Computed values

rev-vdW-DF2 with HSE06 band edges gives a hydrogen-on-oxygen substitution in alpha-SnO [P4/nmm] (using elemental reference phases for the atomic chemical potentials) (remark: an unsure finite-size correction; not checked against measurements) a defect formation enthalpy with the Fermi energy at midgap of 3.79 eV and a most stable charge state with the Fermi level at midgap of 1 e.
ωB97M-V/SMD//B3LYP-D4 predicts that the aqueous cleavage of the Si-Ge bond of SiH2(OH)-GeH3 (a cluster model of SiGe) by HF (3 further explicit waters, etchant at 1 mol/L, associative path) (remark: this method missed its lab check) has an electronic energy ΔE of the product complex referenced to the free reactants of -130.5 kJ/mol.
rev-vdW-DF2 gives a parallel-aligned van der Waals bilayer of SnSe2 atop GaSe undergoing the AbbA BcA to AbbA CaB sliding transition (stacking sequence read from the bottom up, capital letters denote anions, lattice-matched by strain) (remark: not checked against measurements; sensitive to the choice of valence shells) an interlayer binding energy (in AbbA BcA stacking) of 16.53 meV/Å², a sliding barrier (out of AbbA BcA stacking) of 17.98 meV per unit cell, a sliding barrier per area (out of AbbA BcA stacking) of 1.432 meV/Å², a sliding barrier (out of AbbA CaB stacking) of 12.77 meV per unit cell and a peak interlayer shear stress (out of AbbA BcA stacking) of 298 MPa.
LAK ΔSCF on r2SCAN geometries gives an O atom (neighbours Ga at 1.90 Å (which has 3 O), Ga at 1.90 Å (5 O), Ga at 1.91 Å (4 O); H at 2.21 Å; 1.67 Å from the defect) at an O vacancy holding one H (charge -1; as H on metal; the missing O was bonded to 3 Ga; nearest metals Ga at 1.8 Å, Ga at 1.9 Å, Ga at 2.3 Å, Zn at 3.1 Å and Zn at 3.2 Å) in amorphous ternary oxide containing gallium and zinc in a mole ratio of 1 to 1 (remark: not checked against measurements; a learned potential made the glass; metals trap two of the electrons, and in HSE06 such forms are almost never as stable as charge +1; without the cell's charged background, about 0.2 eV higher per unit of positive charge) a XPS chemical shift ΔEb of the O 1s level relative to its mean in the defect-free film of -0.18 eV.
DFT-r2SCAN predicts that an O atom (bonded to 1 In and 2 Ga at 1.82 to 2.22 Å) in a-In–Ga–Zn–O with cation ratio In:Ga:Zn = 3:2:1 (quenched structure 2, no defects) (remark: such values missed their lab check; a learned potential made the glass) has a C_Q(¹⁷O) of 5.43 MHz and an EFG asymmetry parameter η of 0.16.
LAK on r2SCAN geometries gives an O atom (neighbours Ga at 1.98 Å (which has 5 O), Zn at 2.03 Å (4 O), Zn at 2.07 Å (4 O), In at 2.17 Å (6 O); 2.48 Å from the defect) at interstitial H (charge 0; as H on metal; nearest metals Zn at 1.7 Å, Zn at 1.7 Å, Ga at 3.0 Å, Zn at 3.3 Å and In at 3.4 Å) in low-density non-crystalline InGaZnO4 (mass density 5.53 g/cm³) (remark: a learned potential made the glass; the structure isn't a minimum in HSE06; this form is never the stable one in HSE06) a s-orbital spin population in the atom's PAW sphere of 0.005 electrons and an atomic p spin population (PAW sphere) of 0.095 electrons.
PBE0-D3(BJ) predicts that the gas-phase reaction VPh4 → VPh3 + Ph (remark: not checked against measurements) has a bond dissociation energy at 298 K (as an enthalpy) of 254.8 kJ/mol and an entropy of reaction at 298 K and 1 bar of 192 J/(mol K).
scalar-relativistic CCSD(T) gives the hydrogen–rhenium neutral-atom pair in isolation (collision: head-on, energy: CM frame, electronic state: lowest found) (remark: not checked against measurements) a r_min(E = 300 eV) of 0.3704 Å, a r_min(E = 1000 eV) of 0.223 Å and a r_min(E = 3000 eV) of 0.1294 Å.
r2SCAN+rVV10 gives the reaction C5H13O3Si* + H2 → C5H14O3Si + H* at a full inhibitor layer of trimethoxy(propyl)silane (bound by Si(nPr)(OMe)3 + H* → SiC5H13O2* + CH4O; 2.5 per nm²) on OH-terminated amorphous HfO2 (6.7 OH nm⁻²) (supercell area of 1.19 nm²) (remark: this method missed its lab check on layers' densities and losses; a higher saddle may lie on the way; an approximate top, which may be no true saddle; an unconfirmed saddle; one patch of a glass that a learned potential made; the reference surface relaxed to a lower form; the saddle may be that of another motion) a transition-state energy relative to the adsorbed state of 1.61 eV and a TS energy relative to separated reactants of 1.56 eV.
RPBE-D3//r2SCAN+rVV10 predicts that HF on bare beta-Si3N4(10-10) (coverage 0.76 per nm², reacted: split into F (on Si) and H (on N), 1 F-H bond opened) (remark: not checked against measurements; other products may be lower) has a reactive chemisorption energy, gas-phase reference (negative = exothermic) of -4.27 eV.
PBE0-D3(BJ)//ωB97X-D3(BJ) gives a ligand-exchange intermediate for Nb(CH3O)5(g) + AlH3(g) → NbH(CH3O)4(g) + AlH2(CH3O)(g) (S = 0, new bonds formed and old bonds not yet broken) (remark: not checked against measurements) an enthalpy at 298 K with respect to the infinitely separated reactants of -168.1 kJ/mol.
r2SCAN+rVV10 on rescaled rev-vdW-DF2 geometries gives In_Si in MoSi2(112) (tetragonal phase, Si termination, depth 4.4 Å) (remark: the same calculation in rev-vdW-DF2 missed its lab check on pure metals) an In-on-Si defect formation energy E_f (chemical potentials: gas-phase InH3 − 3/2 H2 for In, elemental solid for Si) of 0.14 eV.
ωB97M-V//ωB97X-D3(BJ) predicts that the gas-phase dissociation AlMe3(AsH3)⁺ → AlMe2(AsH3)⁺ + CH3 (remark: not checked against measurements) has a dissociation energy at 0 K of 0.57 eV.
r2SCAN + spin-orbit coupling + Boltzmann transport with a constant relaxation time gives ScRuP [P-62m] (r2SCAN structure) (remark: the same calculation in r2SCAN missed its lab check on Hall coefficients for a constant mean free path; so anisotropic that a polycrystal's value can lie far from the mean) an ordinary low-field Hall coefficient RH for B ∥ a at 295 K (negative for electrons) of -0.047 ×10⁻¹⁰ m³/C, an initial slope dρ_H/dB of the ordinary Hall resistivity at 295 K for B ∥ c (negative if electron-like) of 41.3 ×10⁻¹⁰ m³/C and an ordinary Hall coefficient R0 in the weak-field limit at 295 K, averaged over directions (negative for electron-like carriers) of 13.7 ×10⁻¹⁰ m³/C.
HSE06 on r2SCAN+rVV10 geometries predicts that SrTiO3 in the perovskite structure with 4 La and 4 Sc substituting for Sr and Ti, respectively, per 8 f.u. (stress-free P1 structure, one SQS configuration) (remark: not checked against measurements) has a computed Eg of 4.10 eV.
DFT-PBEsol gives anatase TiO2 with 4 Zr for Ti in 8 formula units (one quasi-random cell, stress-free, space group P21, the ideal anatase cell's axes a ≤ b) (remark: the same calculation in r2SCAN+rVV10 missed its lab check; functionals disagree on how polar it is; the cell is polar, so this may be a frozen ferroelectric's response) an a-axis soft-mode frequency of 102 cm^-1, a frequency of the b-polarised soft phonon of 102 cm^-1, a soft-mode frequency along the c axis of 102 cm^-1, a soft-mode fraction of the ionic dielectric tensor component ε_ion,aa of 0.15, a soft-mode fraction of the ionic dielectric constant along b of 0.15 and a soft-mode dielectric strength normalised to the sum over all polar phonons (E ∥ c) of 0.14.
B3LYP-D4/C-PCM predicts that transition state 3 for aqueous-phase rupture of the Si–N bond by OH⁻ in a Si(NH2)(OH)2-NHSiH3 cluster representing silicon nitride (3 further explicit waters, etchant at 1 mol/L, associative path; at this point: H transfer) has a Si–N_LG distance (LG: leaving group) of 1.756 Å and a magnitude of the imaginary wavenumber of 386 cm^-1.
r2SCAN+rVV10 predicts that Lu-substituted AlN in the layered hexagonal phase, kept flat, with Lu at 33.3% cation-site occupancy (epitaxially strained to the (0001) plane of the wurtzite phase at -1% biaxial strain, single Al32Lu16N48 SQS) (remark: not checked against measurements) has a unit-cell edge length a of 3.278 Å and a lattice constant c of 4.774 Å.
ωB97M-V//ωB97X-D3(BJ) predicts that the gas-phase dissociation GeH(NMe2)⁻ → GeH + NMe2⁻ (remark: not checked against measurements) has a dissociation energy at 0 K of 3.03 eV.
collision-limit rate theory on ωB97M-V//ωB97X-D3(BJ) predicts that the bimolecular gas-phase insertion step SiCl2 + AlCl3 → Al(SiCl3)Cl2 (remark: this method missed its lab check on rates; no saddle was found, and the real rate may be far lower; may be far slower at low pressure) has a log₁₀ of an upper limit to the reaction efficiency per collision at 400 °C in the high-pressure limit of -0.1.
ωB97M-V/SMD//B3LYP-D4 gives the aqueous cleavage of the Si-C bond of Si(CH2SiH3)(OH)2-CH2SiH3 (a cluster model of SiC or SiCO) by F⁻ (3 further explicit waters, etchant at 1 mol/L, associative path) (remark: this method missed its lab check; the change with temperature is unreliable) an effective activation Gibbs energy at 80 °C (maximum rise above the lowest preceding minimum, reactants included) of 153.3 kJ/mol and a log10 of the reaction rate per bond in 1/s from the Eyring equation at 80 °C with 1 M etchant of -9.8.
harmonic transition-state theory on RPBE//rev-vdW-DF2 predicts that the H-elimination step cyclo[CCH2CH2CHCHCH2CH2CH]* → cyclo[CCH2CH2CCHCH2CH2CH]* + H* on an Ir(211) slab has a log10 k_fwd (s⁻¹) at 200 °C of 9.7, a log10 k_fwd (s⁻¹) at 300 °C of 10.2, a log10 k_fwd (s⁻¹) at 400 °C of 10.6 and a log10 of the reverse reaction rate per site in s⁻¹ at unit coverages and 300 °C of 7.4.
PBE0-D3(BJ) predicts that the gas-phase reaction Hf(NMe2)3(OtBu) → Hf(NMe2)3 + OtBu has a Hf-O bond distance to the departing ligand in the reactant complex of 1.927 Å, a sum of Wiberg-Mayer bond orders to the leaving ligand of 0.97, a relaxed force constant of the dissociating bond of 366 N/m, a sum of Bader atomic charges over the leaving ligand in the reactant of -0.67 e and an unrelaxed electronic dissociation energy of 527 kJ/mol.
transition-state theory on PBEsol with r2SCAN+rVV10's prefactor gives a single Cu adatom on graphene under 3% of biaxial tension (remark: the same calculation in r2SCAN+rVV10 missed its lab check on barriers; only a scale, as the barrier is under 3 kT) a surface-diffusion hop rate per path, lowest-barrier direction, 25 °C of 6.3e+11 s⁻¹, a surface-diffusion hop rate per path, lowest-barrier direction, 100 °C of 7.9e+11 s⁻¹, a surface-diffusion hop rate per path, lowest-barrier direction, 250 °C of 1e+12 s⁻¹ and a surface-diffusion hop rate per path, lowest-barrier direction, 400 °C of 1.2e+12 s⁻¹.